Computed values

At the r2SCAN level, orthorhombic Cd5S3Se2 (Imm2, No. 44) shows an energy of formation of -0.80 eV per atom. According to r2SCAN+SOC, a K-on-Rb substitution in orthorhombic RbCu2VS4 (Ama2, No. 40) (substituted fraction x = 1/4) has a substitution energy of 0.16 eV. According to WC, As substituting for Ge in Pd7AlGe2 (I4/mmm) (1 in 6) has a density of states within about 0.4 eV of the Fermi level of 0.324 states/eV per atom. At the rVV10 level, a sheet of Sb6Se4Te5 (C2/m) (2 layers) (remark: doubtful: the gap is so narrow that the bands may be crossed or inverted) shows a calculated smallest direct gap of 0.199 eV. At the optB86b-vdW level, the (1 1 0) facet of sphalerite ZnTe (8.6 Å slab) shows an electron affinity of 3.58 eV. Experimentally, ZnTe (F-43m) has an electron affinity of 3.5 eV (300 K). At the HSE06 level, the (1 0 1) facet of tetragonal Mg4AlSn (P4/mmm, No. 123) (15.4 Å slab) shows a work function of 3.70 eV. According to HSE06, a neutral lattice vacancy (site 5 of 7) in orthorhombic Si (P222_1, No. 17) (72-site supercell) has a mean outward shift of the defect site's first shell of neighbours of -0.215 Å and a largest shift of a host atom of 0.402 Å. At the HSE06 level, Ga substituting for Mg in Mg2C3 (Pnnm) (1 in 12) shows a calculated widest gap near the Fermi level of 1.845 eV and a calculated gap between filled and empty levels of 0.000 eV. At the TASK level, Mn substituting for Tl in NaTlO (Pmmn) (1 in 8) shows a net spin moment of the cell of 6 μB and a largest spin moment on one atom of 4.466 μB. At the HSE06 level, a 2D sheet of Sb6SeTe8 shows an electron affinity of 4.32 eV. According to HSE06@PBE, monoclinic In3Ga3Se4Te2 (Cm, No. 8) has a calculated smallest direct gap of 1.114 eV. According to r2SCAN+D3(BJ), the (0 1 0) facet of monoclinic Ag4Al3 (Cm, No. 8) (7.4 Å slab) has a surface energy of 1.31 J/m².